Simulation summary

formula	space group	case	theory	remark	result
silver chloride (AgCl)	-	(001) slab, around 8 angstroms thick, outermost silver swapped out for sodium	BLYP	-	electron affinity 3.30 eV
Ga<sub>2</sub>In<sub>5</sub>P<sub>5</sub>As<sub>2</sub>	Imm2	substitutional Te impurity at the As site (Te<sub>As</sub>) (next to 4 In), site fraction 1/4	PBEsol+D3(BJ)	-	calculated widest gap near the Fermi level 0.348 eV; calculated gap between filled and empty levels 0.000 eV
AlNi<sub>8</sub>	I4/mmm	(0 0 1) facet, 5.2 Å thick film	optPBE-vdW	-	net moment 0.42 μB/atom
ZnPd<sub>2</sub>PtSc<sub>4</sub>	C2/m	-	PBEsol	-	volume 17.5 Å³/atom
Ni<sub>3</sub>Si<sub>4</sub>	C2/m	-	GAM	-	reflectance at 589 nm 51.93 %; refractive index at 589 nm 3.310; extinction coefficient at 589 nm 2.994; refractive index at 193 nm 1.556; extinction coefficient at 193 nm 2.691
FeCoP4	P2/m	-	r2SCAN	-	lattice constant a 4.882 Å; lattice constant b 2.810 Å; lattice constant c 5.605 Å
Co4Ni3Pt3	Cmmm	-	HSE06	-	density of states within about 0.4 eV of the Fermi level 0.382 states/eV per atom; spin polarisation near the Fermi level -46.90 %; largest spin moment on one atom 2.275 μB
K<sub>2</sub>RbI<sub>3</sub>	Immm	-	LDA	-	calculated band gap 3.50 eV
Al<sub>2</sub>PdPt<sub>2</sub>MnTi<sub>2</sub>	P-4m2	neutral Pt vacancy (V<sub>Pt</sub>) (next to 4 Al, 4 Pd and 4 Ti), cell size N<sub>atoms</sub> = 32	optB88-vdW	-	density of states within about 0.4 eV of the Fermi level 0.504 states/eV per atom
Mo2Ga2C	P63/mmc	Al substituting for Mo, 1 in 16	r2SCAN	doubtful	substitution energy 0.89 eV
zinc thiogallate (ZnGa<sub>2</sub>S<sub>4</sub>)	P-42m	substitutional P impurity at the S site (P<sub>S</sub>), site fraction 1/16	SevenNet-l3i5+D3(BJ) (machine-learned potential)	-	substitution energy 1.86 eV
nickel monosilicide (NiSi)	-	(001) slab, film thickness ~8 Å	PBEsol	-	density of states within about 0.2 eV of the Fermi level 0.452 states/eV per atom
Ti<sub>5</sub>W<sub>3</sub>Si<sub>8</sub>	Pmm2	neutral Si vacancy (V<sub>Si</sub>) (site 2 of 4), cell size N<sub>atoms</sub> = 32	HSE06	-	density of states within about 0.4 eV of the Fermi level 0.425 states/eV per atom
RbLiSnCl6	P312	(11-20) surface, 13.0 Å film	r²SCAN+D3(BJ)	-	surface energy 0.32 J/m2
Cu2CdGeTe4	I-42m	Sc substituting for Cd, 1 in 4	r²SCAN0	doubtful: the moment doesn't fit the electron count, so bands are partly filled on this k-mesh	calculated widest gap near the Fermi level 0.283 eV; calculated gap between filled and empty levels 0.000 eV; net spin moment of the cell 0.750 μB; largest spin moment on one atom 0.202 μB
distrontium cerate (Sr<sub>2</sub>CeO<sub>4</sub>)	Pbam	(1 0 0) facet, 9.1 Å thick film	r2SCAN	-	electron affinity 2.91 eV
Pb<sub>5</sub>S<sub>4</sub>Te	Immm	-	N12-SX	-	calculated smallest direct gap 0.770 eV
Al<sub>2</sub>NiIr<sub>2</sub>MnTi<sub>2</sub>	P-4m2	neutral Ir vacancy (V<sub>Ir</sub>) (site 1 of 2), cell size N<sub>atoms</sub> = 32	LDA	-	density of states within about 0.4 eV of the Fermi level 0.650 states/eV per atom
HgAg<sub>2</sub>GeS<sub>2</sub>Se<sub>2</sub>	C2	substitutional Ga impurity at the Hg site (Ga<sub>Hg</sub>), site fraction 1/4	HISS	doubtful	net spin moment of the cell 0.500 μB; largest spin moment on one atom 0.062 μB
CoPd2Ni5	C2/m	-	MVS	-	density of states within about 0.4 eV of the Fermi level 1.212 states/eV per atom; spin polarisation near the Fermi level -75.80 %; largest spin moment on one atom 2.011 μB
In<sub>2</sub>Al<sub>2</sub>BN<sub>2</sub>As<sub>3</sub>	Pm	-	TM	doubtful: it includes the strain energy of another functional's geometry	energy of mixing from In4BN2As3 and Al4BN2As3 in the R3m structure -3.375 meV/atom
Hf3TaNb2C6	C2/m	(010) surface, 14.4 Å film	r2SCAN	-	density of states within about 0.2 eV of the Fermi level 0.287 states/eV per atom
Ni<sub>2</sub>Zr<sub>2</sub>GeSb	I-42d	-	r²SCAN+rVV10	-	calculated band gap 0.00 eV
Ga<sub>2</sub>Zn<sub>2</sub>LaCa<sub>2</sub>	R-3m	(11-20) facet, 8.8 Å thick film	r²SCAN+D3(BJ)	-	density of states within about 0.2 eV of the Fermi level 0.587 states/eV per atom
W<sub>3</sub>Ta<sub>2</sub>	P4/mmm	(1 0 1) facet, 12.5 Å thick film	optB88-vdW	doubtful: it includes the strain energy of another functional's geometry	surface energy 3.77 J/m2
Te<sub>2</sub>As<sub>2</sub>Se	-	substitutional Sb impurity at the Te site (Sb<sub>Te</sub>) in a sheet, site fraction 1/24	r2SCAN	-	work function 5.11 eV
AlRu<sub>4</sub>Ta<sub>3</sub>	R-3m	(11-20) facet, 8.7 Å thick film	r2SCAN	-	mean distance to the nearest neighbour 2.596 Å; distance between the film's outermost nuclei 6.791 Å; shortest distance between two atoms 2.503 Å
ScKSe<sub>2</sub>	R3m	(11-20) facet, 13.8 Å thick film	HSE06	-	mean distance to the nearest neighbour 2.782 Å; distance between the film's outermost nuclei 13.01 Å; shortest distance between two atoms 2.543 Å
Mg3Sc2Au2Zn	P-4m2	neutral Zn-on-Au antisite (14-fold site), 32-atom cell	HSE06	-	density of states within about 0.4 eV of the Fermi level 0.376 states/eV per atom
ZnCdN12	P1	-	LAK	doubtful: it includes the strain energy of another functional's geometry	energy of mixing from ZnN6 and CdN6 in the C2 structure 11.51 meV/atom
InGa3Al2As6	P1	Sn substituting for In, 1 in 4	r2SCAN	-	lattice constant a 4.065 Å; lattice constant b 7.068 Å; lattice constant c 10.78 Å; mean distance from the doped site to its 4 nearest neighbours 2.601 Å; change in volume per atom 0.740 %
Ca2RuRhO6	C2/m	(110) surface, 11.9 Å film	WC	doubtful: it includes the strain energy of another functional's geometry	surface energy 1.74 J/m2